DFT results

Compound, Symmetry, System, Theory, Remark, E_surf [J m⁻²]
CoNi2Cu2, P-3m1, "(10-10) surface, 8.6 Å film", DFT (PBEsol), -, 2.49
Hf4 Ru5 Y1 (110) surface, "P4/mmm, tetragonal", 9.1 Å thick film, r2SCAN+SOC, doubtful: it includes the strain energy of another functional's geometry, 2.38
Pb3 Se4 Sn1 (010) surface, "C2/m, monoclinic", 4.3 Å thick film, DFT (PBEsol), -, 0.26
TiSi, Cmcm, "(010) surface, 18.6 Å film", vdW-DF2, -, 1.55